formula, symmetry, method, calculated direct band gap [eV]
GaSbO₄, P4̄2₁m, hybrid DFT (HSE06), 3.09